First-principles data

Formula & System & Theory & Remark & d_avg of the bonds involved in the stretching mode [Å] \\
\hline
α-quartz SiO2(10-10) with 7.6 vicinal silanols per nm² & band of the O-H stretch of hydrogen-bonded OH bonded to Hf and Si (the higher in wavenumber of 2 such; one mode per cell) at the reacting site after the step O-H* + HfCl4 → O-HfCl3* + HCl, simulation cell of 1.3 nm² & PBEsol & the product may have lower forms & 0.993 \\